Migration of the Pd interstitial in tetragonal rutile SnO2 (path: the lowest for long-range travel along one line, charge +2) was studied in DFT (r2SCAN) (remark: not checked against measurements), where its lowest principal value of the migration dipole tensor, P_saddle − ⟨P_ground⟩ with the ground state averaged over its orientations (positive when it dilates the lattice) equals -2.5 eV, its intermediate principal value of the saddle-point elastic dipole tensor relative to the orientation-averaged ground state (positive = expansive) equals 0.3 eV and its largest eigenvalue of ΔPij = Pij(saddle) − ⟨Pij(ground state)⟩ averaged over orientations (positive for lattice expansion) equals 0.3 eV.
Within DFT (r2SCAN), migration of the Sn interstitial in GaP (path: the lowest for long-range travel, charge +2) (remark: a rival form or path lies close; not checked against measurements) is found to have a lowest principal value of the migration dipole tensor, P_saddle − ⟨P_ground⟩ with the ground state averaged over its orientations (positive when it dilates the lattice) of -3.6 eV, an intermediate principal value of the saddle-point elastic dipole tensor relative to the orientation-averaged ground state (positive = expansive) of 0.1 eV and a largest eigenvalue of ΔPij = Pij(saddle) − ⟨Pij(ground state)⟩ averaged over orientations (positive for lattice expansion) of 2.6 eV.
Migration of the C interstitial in AlAs (path: the lowest for long-range travel, charge -2) was studied in DFT (PBEsol) (remark: a rival form or path lies close; not checked against measurements), where its lowest principal value of the migration dipole tensor, P_saddle − ⟨P_ground⟩ with the ground state averaged over its orientations (positive when it dilates the lattice) equals 1.9 eV, its intermediate principal value of the saddle-point elastic dipole tensor relative to the orientation-averaged ground state (positive = expansive) equals 3.4 eV and its largest eigenvalue of ΔPij = Pij(saddle) − ⟨Pij(ground state)⟩ averaged over orientations (positive for lattice expansion) equals 4.6 eV.
Within hybrid DFT (HSE06), Cu migration by the interstitial mechanism in zinc-blende GaSb [F-43m] (path: the lowest for long-range travel, charge +1) (remark: a rival form or path lies close; not checked against measurements) is found to have a lowest principal value of the migration dipole tensor, P_saddle − ⟨P_ground⟩ with the ground state averaged over its orientations (positive when it dilates the lattice) of -1.7 eV, an intermediate principal value of the saddle-point elastic dipole tensor relative to the orientation-averaged ground state (positive = expansive) of -1.5 eV and a largest eigenvalue of ΔPij = Pij(saddle) − ⟨Pij(ground state)⟩ averaged over orientations (positive for lattice expansion) of -1.5 eV.
Ag migration by the interstitial mechanism in Si2N2O [Cmc21] (path: the lowest for long-range travel along one line, charge +1) was studied in hybrid DFT (HSE06) (remark: not checked against measurements), where its lowest principal value of the migration dipole tensor, P_saddle − ⟨P_ground⟩ with the ground state averaged over its orientations (positive when it dilates the lattice) equals 1.3 eV, its intermediate principal value of the saddle-point elastic dipole tensor relative to the orientation-averaged ground state (positive = expansive) equals 1.8 eV and its largest eigenvalue of ΔPij = Pij(saddle) − ⟨Pij(ground state)⟩ averaged over orientations (positive for lattice expansion) equals 9.5 eV.
Within hybrid DFT (HSE06), migration of the Cd(Be)–V(Be) pair in wurtzite BeO (path: the lowest for long-range travel within one plane, charge -2) (remark: a rival form or path lies close; not checked against measurements) is found to have a lowest principal value of the migration dipole tensor, P_saddle − ⟨P_ground⟩ with the ground state averaged over its orientations (positive when it dilates the lattice) of -6.7 eV, an intermediate principal value of the saddle-point elastic dipole tensor relative to the orientation-averaged ground state (positive = expansive) of 3.6 eV and a largest eigenvalue of ΔPij = Pij(saddle) − ⟨Pij(ground state)⟩ averaged over orientations (positive for lattice expansion) of 7.3 eV.
Within DFT (r2SCAN), Cu migration by the interstitial mechanism in ZrSiO4 [I41/amd] (path: the lowest for long-range travel along one line, charge +2) (remark: the supercell may bias an open shell's anisotropy; not checked against measurements) is found to have a lowest principal value of the migration dipole tensor, P_saddle − ⟨P_ground⟩ with the ground state averaged over its orientations (positive when it dilates the lattice) of -0.4 eV, an intermediate principal value of the saddle-point elastic dipole tensor relative to the orientation-averaged ground state (positive = expansive) of 1.4 eV and a largest eigenvalue of ΔPij = Pij(saddle) − ⟨Pij(ground state)⟩ averaged over orientations (positive for lattice expansion) of 1.8 eV.
Within RPBE, migration of the He interstitial in theta-TaN [P-6m2] (path: the lowest for long-range travel along one line) (remark: not checked against measurements) is found to have a lowest principal value of the migration dipole tensor, P_saddle − ⟨P_ground⟩ with the ground state averaged over its orientations (positive when it dilates the lattice) of -3.6 eV, an intermediate principal value of the saddle-point elastic dipole tensor relative to the orientation-averaged ground state (positive = expansive) of 2.3 eV and a largest eigenvalue of ΔPij = Pij(saddle) − ⟨Pij(ground state)⟩ averaged over orientations (positive for lattice expansion) of 2.3 eV.